Computed values

With optB86b-vdW, we obtain for a bilayer of GaSe-type In2SSe (S-In-In-Se from the bottom) on InSe in AbbA BccB stacking (sites lettered from the bottom, anions in capitals, strained to a common lattice) (remark: not checked against measurements; sensitive to the choice of valence shells) a spacing of the atomic planes bounding the van der Waals gap of 2.954 Å. With optB86b-vdW, we obtain for an α-In2Se3 homobilayer in the AcBbA BcCaB configuration with both tetrahedrally coordinated sides at the interface (layers pressed together at 8 GPa, registry given from bottom to top, anions as capital letters) (remark: not checked against measurements; a layer's own planes slip at some shifts, so it may keep its form only by symmetry; the stacking is a saddle in r2SCAN+rVV10 once the layers' own planes may shear; sensitive to the choice of valence shells) a spacing of the atomic planes bounding the van der Waals gap of 2.358 Å.